First-principles data

Compound  Space group  Case  Theory  Result
bismuth nickelate (BiNiO₃)  P4mm  -  TPSS  density of states within about 0.2 eV of the Fermi energy 0.329 states/eV per atom
NiAgIn  P6₃/mmc  -  PBE  density of states within about 0.2 eV of the Fermi energy 0.530 states/eV per atom
RhPt  R3̄m  (101̄0) in-plane biaxial strain of -1.5%  LDA (VWN)  density of states within about 0.2 eV of the Fermi energy 1.611 states/eV per atom; average band velocity magnitude at EF 4.475 10⁵ m/s
ruthenium aluminide (RuAl)  P6̄m2  lattice fixed to that of CoAl  LDA  density of states within about 0.2 eV of the Fermi energy 0.480 states/eV per atom; average band velocity magnitude at EF 6.650 10⁵ m/s